Computed values

At the PBE level, the (010) surface of InGaAlAs₃ [Imm2] (4.2 Å film) shows an ionization energy of 5.2 eV.
At the PBE+rVV10L+U level, the (10-10) surface of ε-titanium monoxide (7.1 Å film) (remark: doubtful: it includes the strain energy of another functional's geometry) shows a surface energy of 2.1 J/m2.
As measured, TiSi2 (Fddd) has a work function of 3.95 eV. At the PBE level, the (100) surface of C54 titanium disilicide [Fddd] (4.8 Å film) shows a work function of 3.9 eV.
At the PBE level, the (10-10) surface of VMoN₂ [P-3m1] (7.2 Å film) shows a density of states within about 0.2 eV of the Fermi level of 0.613 states/eV per atom.
According to r2SCAN, the (100) surface of MgMnGe [P4/nmm] (9.7 Å film) (remark: doubtful: it includes the strain energy of another functional's geometry) has a surface energy of 1.2 J/m2.
At the SCAN level, a neutral Mo-on-Te antisite (site 4 of 4) in Mo3ReTe8 [Pmm2] (24-atom cell) shows a density of states within about 0.4 eV of the Fermi level of 0.411 states/eV per atom.
At the PBEsol level, a neutral hafnium vacancy (V(Hf)) in hafnium germanate (HfGeO₄) [Cmmm] (24-atom cell, from the pure elements) shows a formation energy of 15.5 eV.
At the vdW-DF2 level, CuZnO₂ [P3m1] shows a density of states within about 0.4 eV of the Fermi level of 0.688 states/eV per atom.
According to PBE+D3(BJ), a neutral nitrogen vacancy (V(N)) (next to 2 Ge and 1 Si) in Ge₃Si₃N₈ [P-6] (28-atom cell) (remark: doubtful) has a net spin moment of the cell of 0.333 μB and a largest spin moment on one atom of 0.075 μB.
According to PET-OMAD-S (machine-learned potential), TiAlC2 [R-3m] (remark: without LO-TO splitting) has a highest zone-center phonon frequency of 720 cm-1.
At the PBEsol level, HfZrSiN₄ [I2₁2₁2₁] shows a volume of 12 Å³/atom.
At the MACE-MPA-0 (machine-learned potential) level, β-TaNO [P21/c] shows a formation energy of -2.0 eV/atom.